Computed values

reaction Ru(EtCp)2* + H* → Ru(EtCp)* + EtCpH* on Ru(0001) precovered with 5.0 H per nm², 1.59 nm² cell, EtCpH: 1-ethylcyclopentadiene | rev-vdW-DF2 (remark: this method missed its lab check on clean surfaces' barriers; the search may have missed a lower arrangement of the layer; the clean surface's value is doubtful; only an estimate, as no saddle converged; the clean surface's cell may differ in width; it binds differently on the clean surface) | energy of the transition state less that on the clean surface, both relative to the gas 0.49 eV
H loss from SiH4* to form SiH3* and H* on the Si-terminated (111) facet of C54-type TiSi2 already bearing 17.6 Ti adatoms per nm², supercell area of 1.36 nm² | optB88-vdW//rev-vdW-DF2 (remark: the same calculation in rev-vdW-DF2 missed its lab check on clean surfaces' barriers; the program warned about an electronic state; the saddle is mainly another motion than the bond's breaking; the clean surface's value is doubtful; it binds differently on the clean surface) | energy of the transition state less that on the clean surface, both relative to the gas -0.17 eV
reaction H2O* + O* → 2 OH* on Si-terminated tetragonal MoSi2(112) precovered with 14.5 O per nm², supercell area of 1.24 nm² | optB88-vdW//rev-vdW-DF2 (remark: the same calculation in rev-vdW-DF2 missed its lab check on clean surfaces' barriers; the layer has a lower arrangement that the search missed; the surface itself rearranges; the layer rearranges into a lower form than its reference; may include a further rebuilding of the surface) | energy of the transition state less that on the clean surface, both relative to the gas -0.42 eV
the reaction CH3OH* → CH2OH* + H* on Rh(111) precovered with 3.0 CH2CHCH2 per nm², 1.01 nm² cell | r²SCAN+rVV10//rev-vdW-DF2 (remark: the same calculation in rev-vdW-DF2 missed its lab check on clean surfaces' barriers; the slab's lower magnetic state isn't used; it binds differently on the clean surface) | energy of the transition state less that on the clean surface, both relative to the gas 0.21 eV
dissociation of adsorbed SiH into adsorbed H and Si on Mo(110) with 10.7 preadsorbed F atoms per nm², supercell area of 1.12 nm² | r²SCAN+rVV10//rev-vdW-DF2 (remark: the same calculation in rev-vdW-DF2 missed its lab check on clean surfaces' barriers; the layer has a lower arrangement that the search missed; the layer rearranges into a higher form than its reference, and a lower one may exist; the saddle is mainly another motion than the bond's breaking) | energy of the transition state less that on the clean surface, both relative to the gas 0.34 eV
dissociation of adsorbed NO into N* and O* on Ir(111) at an O precoverage of 9.7 nm⁻², supercell area of 1.03 nm² | RPBE//rev-vdW-DF2 (remark: the barrier may be too high, as the path starts above the reactants' lowest state; the layer rearranges into a higher form than its reference, and a lower one may exist; the search may have missed a lower arrangement of the layer) | energy of the transition state less that on the clean surface, both relative to the gas 1.87 eV
reaction OH* → H* + O* on Co/Si-terminated CoSi(100) precovered with 15.4 Si per nm², supercell area of 1.17 nm² | r²SCAN+rVV10//rev-vdW-DF2 (remark: the same calculation in rev-vdW-DF2 missed its lab check on clean surfaces' barriers; the barrier may be too high, as the path starts above the reactants' lowest state; the surface itself rearranges; the slab's lower magnetic state isn't used) | energy of the transition state less that on the clean surface, both relative to the gas -0.50 eV
reaction SiH4* → SiH3* + H* on Ni/Si-terminated NiSi(111) precovered with 1.3 (Cp) per nm², supercell area of 1.54 nm² | rev-vdW-DF2 (remark: this method missed its lab check on clean surfaces' barriers; the barrier may be too low, as DFT didn't follow the whole path; the clean surface's cell may differ in width; the clean surface's value is doubtful; it binds differently on the clean surface) | energy of the transition state less that on the clean surface, both relative to the gas -0.09 eV
reaction Co(tmeda)* → Co* + tmeda* on Si-terminated CoSi2(111) precovered with 2.7 Co per nm², 1.12 nm² cell, tmeda: tetramethylethylenediamine | r²SCAN+rVV10//rev-vdW-DF2 (remark: the same calculation in rev-vdW-DF2 missed its lab check on clean surfaces' barriers; the barrier may be far too high, as the path may not begin at the reactant's lowest pose; may include the slab's own magnetism) | energy of the transition state less that on the clean surface, both relative to the gas 0.96 eV
reaction Ni(iPr-amd)2* → Ni(CH3CH(CH2)NC(CH3)NCH(CH3)CH3)(iPr-amd)* + H* on Al/Ni-terminated NiAl(110) precovered with 8.5 H per nm², 1.64 nm² cell, iPr-amd: N,N'-diisopropylacetamidinate | RPBE//rev-vdW-DF2 (remark: the clean surface was searched harder than the layer; it binds differently on the clean surface) | energy of the transition state less that on the clean surface, both relative to the gas 0.95 eV
reaction AlH3(N(CH3)3)* → AlH2(N(CH3)3)* + H* on Al-terminated θ-CuAl2(001) precovered with 2.2 dmap per nm², 1.83 nm² cell, dmap: 1-dimethylamino-2-propoxide | RPBE//rev-vdW-DF2 (remark: the saddle has no imaginary mode on a rigid slab; the surface itself rearranges; the clean surface's cell may differ in width) | energy of the transition state less that on the clean surface, both relative to the gas 1.56 eV